Calculated properties

We ran r²SCAN+rVV10 on LiAg3Ru2O6(0 1 0) in C2/m (13.3 Å film) (remark: doubtful: it includes the strain energy of another functional's geometry) and found that its surface energy is 1.79 J/m2.
We ran GGA-PBEsol on MgZn6Ga2(0 1 0) in Immm (3.7 Å film) and found that its D(E) averaged from about 0.2 eV below to about 0.2 eV above E_F is 0.445 states/eV per atom.
We ran r²SCAN on YCuBi2(1 0 0) in P4/nmm (4.5 Å film) and found that its mean nearest-neighbour distance is 2.866 angstrom, its distance between the top and bottom atomic planes of the slab is 3.788 angstrom and its shortest interatomic distance d_min is 2.751 angstrom.
When Ga2SiS in I-42d is calculated with GGA-PBEsol (remark: doubtful: two programs disagree under PBEsol), the cell volume per atom is 21.7 A^3/atom.
When Sc3Mo4(1 0 0) in I4/mmm (6.3 Å film) is calculated with AM05 (remark: doubtful: it includes the strain energy of another functional's geometry), the surface energy is 2.41 J/m2.
When Zr5Pb3 in P6_3/mcm is calculated with TM, the D(E) averaged from about 0.4 eV below to about 0.4 eV above E_F is 0.710 states/eV per atom.
When the (001) surface of Ga2Al in P4/mmm (12.2 Å film) is calculated with LDA (VWN) (remark: doubtful: it includes the strain energy of another functional's geometry), the surface energy is 0.67 J/m2.
We ran GGA-PBEsol on silicon at the tin position (site 2 of 3) in ordered Sn0.6Ge0.4 in F222 (1 in 18) and found that its energy of substitution is 0.21 eV.
We ran HSE06 on an atomically thin sheet of RhMn3Te8 in R-3m (2 layers) and found that its calculated band gap is 0.00 eV.
When Ni4Al(0 0 1) in I4/m (7.1 Å film) is calculated with r²SCAN, the mean nearest-neighbour distance is 2.427 angstrom, the distance between the top and bottom atomic planes of the slab is 5.360 angstrom and the shortest interatomic distance d_min is 2.417 angstrom.
When HfCu2Al(10-10) in P6_3/mmc (3.6 Å film) is calculated with HSE06, the D(E) averaged from about 0.2 eV below to about 0.2 eV above E_F is 0.668 states/eV per atom.
When B substituting for Si (site 1 of 3) in Sn2Si3 in I-4m2 (8.33% B) is calculated with r²SCAN, the length of lattice vector a is 4.080 angstrom, the c-axis lattice parameter is 29.58 angstrom, the ⟨d_NN⟩ (dopant site, 4-fold coordination) is 2.227 angstrom and the change in average atomic volume is -4.062 %.
When a neutral lanthanum vacancy in La2Ir4GeAs3 in P-4m2 (30-atom cell, from the pure elements) is calculated with r²SCAN+SOC (remark: doubtful: it includes the strain energy of another functional's geometry), the defect formation enthalpy ΔH_f is 4.74 eV.
When germanium at the tin position (site 2 of 2) in CuSn2Sb3 in Cc (1 in 12) is calculated with GAM, the D(E) averaged from about 0.4 eV below to about 0.4 eV above E_F is 0.145 states/eV per atom.
When a neutral copper vacancy in NbVCu2Ge4 in P4mm (32-atom cell, from the pure elements) is calculated with r²SCAN, the defect formation enthalpy ΔH_f is 0.56 eV.
We ran HSE06+D3 on an atomically thin sheet of Zr2Sn2S7Se in Pm (2 layers) and found that its calculated band gap is 1.05 eV.